Calculated properties

Within DD-PBE0 on HSE06 geometries, a substitutional Pt dopant adjacent to Li in an interstitial position in diamond cubic elemental silicon (Fd-3m, no. 227) (charge -1, spin 1, about Cs symmetry, nucleus: Si with 4 Si at 2.35 to 2.37 Å, 3.7 Å from the atom with the most spin, mean of 2 alike) (remark: the ground state is unsure; sensitive to the k-mesh) is found to have a Voronoi spin population of the atom of 0.041 electrons.